Simulation summary

At the scalar-relativistic PBE0 level, an isolated neutral Mg–Cs atom pair (lowest electronic state found, relative to the separate atoms) (remark: not checked against measurements) shows an interaction energy at a separation of 1.1 Å of 88.51 eV, an interaction energy at a separation of 1.2 Å of 64.29 eV, an interaction energy at a separation of 1.3 Å of 47.30 eV, an interaction energy at a separation of 1.4 Å of 34.89 eV, an interaction energy at a separation of 1.5 Å of 25.75 eV and an interaction energy at a separation of 1.6 Å of 19.05 eV.

At the scalar-relativistic PBE0 level, an isolated pair of neutral Tc and Ru atoms (lowest electronic state found, relative to the separate atoms) (remark: not checked against measurements) shows an interaction energy at a separation of 1.3 Å of 34.95 eV, an interaction energy at a separation of 1.4 Å of 18.53 eV, an interaction energy at a separation of 1.5 Å of 8.654 eV, an interaction energy at a separation of 1.6 Å of 2.994 eV, an interaction energy at a separation of 1.8 Å of -1.509 eV and an interaction energy at a separation of 2 Å of -1.982 eV.

At the scalar-relativistic r2SCAN level, an isolated neutral Sr–Zr atom pair (lowest electronic state found, relative to the separate atoms) (remark: not checked against measurements) shows an interaction energy at a separation of 0.3 Å of 9486.4 eV, an interaction energy at a separation of 0.35 Å of 6328.9 eV, an interaction energy at a separation of 0.4 Å of 4443.9 eV, an interaction energy at a separation of 0.45 Å of 3242.9 eV, an interaction energy at a separation of 0.5 Å of 2320.8 eV and an interaction energy at a separation of 0.6 Å of 1263.1 eV.

At the scalar-relativistic CCSD(T) level, an isolated neutral Ag–La atom pair (lowest electronic state found, relative to the separate atoms) (remark: not checked against measurements) shows an interaction energy at a separation of 0.6 Å of 1970.0 eV, an interaction energy at a separation of 0.7 Å of 1148.4 eV, an interaction energy at a separation of 0.8 Å of 714.4 eV, an interaction energy at a separation of 0.9 Å of 445.5 eV, an interaction energy at a separation of 1 Å of 276.4 eV and an interaction energy at a separation of 1.1 Å of 172.9 eV.